{"compound": "HfZrN2", "space_group": "Pmma", "method": "r²SCAN", "density of states within about 0.2 eV of the Fermi level [states/eV per atom]": 0.261}
{"compound": "LiVO2", "space_group": "R-3m", "system": "-1% [0001] uniaxial strain", "method": "revPBE", "density of states within about 0.2 eV of the Fermi level [states/eV per atom]": 0.530, "mean Fermi velocity [10⁵ m/s]": 2.845}
{"compound": "HfZrSiGe", "space_group": "Pm", "system": "keeping the HfTiSiGe lattice", "method": "GGA-PBE", "density of states within about 0.2 eV of the Fermi level [states/eV per atom]": 0.239}
{"compound": "CoNiB2", "space_group": "Amm2", "system": "+3% (001) biaxial strain, out-of-plane dimension fixed", "method": "GGA-PBEsol", "density of states within about 0.2 eV of the Fermi level [states/eV per atom]": 0.551, "mean Fermi velocity [10⁵ m/s]": 3.123, "energy relative to the unstrained cell [meV/atom]": 25.46}
{"compound": "Si3C2Sn", "space_group": "P3m1", "method": "r²SCAN+rVV10", "remark": "doubtful: the k-mesh, or the interpolation on it, may be too coarse", "density of states within about 0.2 eV of the Fermi level [states/eV per atom]": 0.305}
{"compound": "WGeSi", "space_group": "Cm", "method": "GGA-PBE", "density of states within about 0.2 eV of the Fermi level [states/eV per atom]": 0.183}
{"compound": "B2 NiMn", "space_group": "Pm-3m", "system": "at 1.5 GPa", "method": "GGA-PBEsol", "density of states within about 0.2 eV of the Fermi level [states/eV per atom]": 0.775, "mean Fermi velocity [10⁵ m/s]": 3.458, "spin polarisation near the Fermi level [%]": -63.49, "largest spin moment on one atom [μB]": 3.321}
{"compound": "cubic perovskite BaNbO3", "space_group": "Pm-3m", "method": "GGA-PBE", "density of states within about 0.2 eV of the Fermi level [states/eV per atom]": 0.248}
{"compound": "B2 PdCu", "space_group": "Pm-3m", "method": "WC", "remark": "doubtful", "density of states within about 0.2 eV of the Fermi level [states/eV per atom]": 0.707}
{"compound": "B1 ZnTe", "method": "DFT-LDA", "density of states within about 0.2 eV of the Fermi level [states/eV per atom]": 0.492, "mean Fermi velocity [10⁵ m/s]": 6.819}
{"compound": "hcp Lu", "system": "-1.5% [0001] uniaxial strain", "method": "GGA-PBEsol", "density of states within about 0.2 eV of the Fermi level [states/eV per atom]": 1.670, "mean Fermi velocity [10⁵ m/s]": 3.087}
{"compound": "purple plague (Al2Au)", "space_group": "Fm-3m", "method": "GGA-PBEsol", "density of states within about 0.2 eV of the Fermi level [states/eV per atom]": 0.301, "mean Fermi velocity [10⁵ m/s]": 10.96, "shear modulus (Hill average) [GPa]": 41.95, "Young's modulus (Hill average) [GPa]": 112.3, "elastic constant C11 [GPa]": 154.7, "elastic constant C12 [GPa]": 95.81}